Within r²SCAN, Ho2Ni2Pb (No. 65) is found to have a partial DOS of Ho 5d states at E_F per eV and Ho atom of 0.52, a partial DOS of Ni 3d states at E_F per eV and Ni atom of 0.46, a partial DOS of Pb 6s states at E_F per eV and Pb atom of 0.039 and a partial DOS of Pb 6p states at E_F per eV and Pb atom of 0.50.